First-principles data

NiCo₂Ta [P4/mmm], neutral Ni vacancy (V_Ni), 32-atom supercell, referenced to the pure elements by DFT-PBEsol => formation energy E_f 2.53 eV
In8P5Sb3 [Cm], neutral Li interstitial, 32-atom cell by DFT-HSE06 => theoretical gap between the highest occupied and lowest unoccupied levels 0.000 eV
Y₂GeO₅ [C2/c] by DD-r²SCANH => theoretical max. energy gap near E_F 7.247 eV, theoretical gap between the highest occupied and lowest unoccupied levels 7.247 eV
Sc2IrInO8 [Cmmm], neutral O vacancy (next to 1 In and 2 Sc), 24-atom cell by DFT (LDA) => near-Fermi-level density of states (DOS, window half-width ≈ 0.4 eV) 0.452 states/eV per atom